Computed values

Compound, Case, Functional, Remark, log10 of the uptake rate ratio of Mo(110) to Si3N4 at 150 °C, log10 of the uptake rate ratio of Mo(110) to Si3N4 at 250 °C, log10 of the uptake rate ratio of Mo(110) to Si3N4 at 350 °C
bare Mo(110) surface versus an amorphous Si3N4 surface with 4.3 NH2 per nm² and 4.3 NH per nm², "initial uptake of Mo(CO)6 after the inhibitor CF3COOH (100 Pa; a layer with a one-molecule gap in each cell wherever it stays), precursor pressure of 10 Pa", transition-state theory on rev-vdW-DF2//r2SCAN+rVV10 (no better than guessing on published processes), "this method missed its lab check on sticking probabilities; first steps on ideal surfaces, not a film's selectivity; one patch of a glass that a learned potential made; the slab has a lower form; this approach missed its lab check on selectivity; uptake on Mo(110) is rough; uptake on Si3N4 may be too high", 5.1, 4.3, 3.4